With PET-OMat-S (machine-learned potential), we obtain for ordered ZnS0.5Se0.5 (P-4m2) a mean atomic volume of 21.9 Å3/atom.
With DFT-PBE, we obtain for PtPdGeSi (P21/m) (+1% biaxial strain in the (001) plane) a largest Ge–ligand distance in the first coordination shell of 3.006 Å and an εzz (z normal to the (001) plane) of -1.117 %.
Calculations on GeSi13 (R3m) ((0001) in-plane biaxial strain of +1%) with Tersoff (force field) yield a mean atomic volume of 20.5 Å3/atom.
With DFT (r2SCAN), we obtain for rutile MoO2 (P42/mnm) a net spin moment of 0.67 μ_B/atom.
Calculations on ordered Sn0.5Ge0.5Se (P21/m) with rev-vdW-DF2 yield a ΔHf of -0.35 eV per atom.
With rVV10, we obtain for WS3 (P6/mmm) an average DOS within approximately ±0.4 eV of the Fermi level of 0.540 states/eV per atom.
With DFT-PBE, we obtain for Mn3CoNi4 (Cmmm) (+1.6% biaxial strain parallel to (001), zero out-of-plane strain) a mean nearest-neighbor separation of 2.536 Å, a shortest bond length from Co to its first coordination sphere of 2.520 Å and a largest Co–ligand distance in the first coordination shell of 2.691 Å.
With DFT (r2SCAN), we obtain for KO3Br (R3m) a lowest Γ-point phonon frequency excluding acoustic modes (imaginary reported as negative) of 98.77 cm-1.
Calculations on ordered In0.5Ga0.5N (P3m1) with DFT-PBE yield a mean atomic volume of 13.9 Å3/atom.
With PET-OMat-S (machine-learned potential), we obtain for WTiC (Pna21) a ΔHf of -0.48 eV per atom.
With SCAN, we obtain for HfMoN2 (P-3m1) (ordered P-3m1 structure with 8% unlike-atom pairs) an average DOS within approximately ±0.4 eV of the Fermi level of 0.399 states/eV per atom.
With DFT-PBE, we obtain for a freestanding sheet of GaS (uniaxial strain of +3% in the sheet plane, transverse to the shortest primitive vector) (remark: without LO-TO splitting) a top zone-centre optical mode of 350 cm-1.